crystal; space group; system; functional; remark; result
B-for-Ta substitution in amorphous Ta4N5; -; mean over sites; r2SCAN; a learned potential made the glass; "B Bader charge 1.95 e; QTAIM atomic volume of B 3.1 Å3; magnetic moment per B atom 0.0 μ_B; shortest interatomic distance from B 1.46 angstrom"
the reaction cyclo[CH2CH2CH2CH2CH2]* → cyclo[CH2CH2CH2CH2CH]* + H* on Co(0001); -; -; optB88-vdW//rev-vdW-DF2; not checked against measurements; reaction energy with each species adsorbed separately 0.22 eV
Ba-substituted polar orthorhombic Hf0.5Zr0.5O2 with Ba on 3.12% of cation sites and 1.56% of the O sites vacant to compensate it; -; (001) film at +3% biaxial strain, one quasi-random Zr16Hf15BaO63 cell, single domain, axis 1 the long one and 3 along the polarization as counted from fluorite; r2SCAN+rVV10; not checked against measurements; "stiffness coefficient C44 76 GPa; stiffness coefficient C55 38 GPa; stiffness coefficient C66 79 GPa"
α-Al2O3; R-3c; vacancy of Al, charge -1, spin 1, about C1 symmetry, nucleus: Al with 6 O at 1.83 to 1.99 Å, 1.93 Å from the atom with the most spin; DD-PBE0 on HSE06 geometries; the isotropic part lacks core polarization; "isotropic component of the aluminum-27 hyperfine interaction -12.3 MHz; axial hyperfine coupling constant b of ²⁷Al with A∥ = a + 2b 0.69 MHz"
O2 as a molecular interstitial in an amorphous oxide with cation composition In:Zn = 1:2; -; at a site beside a void where it rests at charge 0 as a triplet O2 molecule, with O bonded to no metal, and O bonded to Zn at 2.34 Å, Zn at 2.44 Å; HSE06 (relaxed in HSE06); "a learned potential made the glass; not checked against measurements, and a related check on crystals missed; one site in one model; includes a lasting rearrangement of the glass"; "transition level ε(0/-2) measured down from the CBM 0.46 eV; transition level ε(0/-1) measured down from the CBM 0.66 eV"
NH2/NH-terminated amorphous Si3N4 (4.3 NH2/nm², 4.3 NH/nm²); -; reaction N-H* + AlMe2(OiPr) → N-AlMe2* + iPrOH (AlMe2(OiPr) = isopropoxodimethylaluminium), 1.16 nm² cell, gas at 10 Pa; transition-state theory on optB88-vdW//r2SCAN+rVV10; "r2SCAN+rVV10 missed its lab check on sticking probabilities; a lower path may exist; its edge-sharing tetrahedra may be unusually reactive; one patch of a glass that a learned potential made; the slab has a lower form"; "log10 of the net turnover frequency in s⁻¹ at 150 °C, neglecting competing reactions 2.4; log10 of the net turnover frequency in s⁻¹ at 250 °C, neglecting competing reactions 4.3; log10 of the net turnover frequency in s⁻¹ at 350 °C, neglecting competing reactions 4.3; log10 of the net turnover frequency in s⁻¹ at 450 °C, neglecting competing reactions 4.2"
SiHCl3(ads) → SiHCl2(ads) + Cl(ads) on NiSi(111) with mixed Ni/Si termination; -; -; harmonic transition-state theory on rev-vdW-DF2; "this method missed its lab check on barriers; a lower path, on which other bonds change too, may exist"; "log10 of the forward rate constant in s⁻¹ at 200 °C 5.7; log10 of the forward rate constant in s⁻¹ at 300 °C 6.9; log10 of the forward rate constant in s⁻¹ at 400 °C 7.7; log10(k_rev/s⁻¹) at 300 °C, per site at unit coverages -5.0; log₁₀ of the surface reaction probability per collision from the gas phase at 300 °C -5.8"
1L-WSSe on 1L-MoSe2 (AbA/BaB, S-W-Se bottom to top); -; sites lettered from the bottom, anions in capitals, strained to a common lattice; optB86b-vdW; not checked against measurements; "ΔV (top vacuum − bottom vacuum) 668.7 mV; frequency of the shearing vibration between rigid layers 16.6 cm⁻¹; ω_LBM (rigid layers) 29.4 cm⁻¹"
an adatom of Ni on free-standing monolayer 2H-WS2; -; -; rev-vdW-DF2; not checked against measurements; binding energy of the free neutral atom to the sheet (positive if bound) 3.17 eV
bare Ir(111); -; "Cl atom (in CH3Cl2Si; bonded to Si, and to Ir of the surface) of reacted SiMeCl3 (split into CH3Cl2Si (on Ir) and Cl (on Ir)), coverage 0.98 per nm²"; RPBE ΔSCF on r2SCAN+rVV10 geometries; "its lab check passed, but had no case like this; other products may be lower"; Cl 2p3/2 core-level binding energy relative to E_F (calibrated against one experimental peak) 198.84 eV
AP-stacked bilayer ZrSe2 along the sliding path from AbC AcB to AbC BaC; -; at +4% biaxial strain, sites lettered from the bottom, anions in capitals; r2SCAN+rVV10; not checked against measurements; "shear DW energy (FK model) 0.617 eV/nm; tensile-type domain boundary energy (Frenkel-Kontorova) 0.929 eV/nm; width of a tensile domain wall in the Frenkel–Kontorova model 6.59 nm"
the intrinsic stacking fault on (1 1 1) with displacement vector 1/6[1 1 -2] in fcc Cu; -; -; PBEsol + Landauer transport; the same calculation in r2SCAN missed its lab check; "specific resistance 0.0557 fΩ m²; electron reflection coefficient R (mean) 5.86 %; area-normalized Landauer conductance 1.051 ×10¹⁵ S/m²"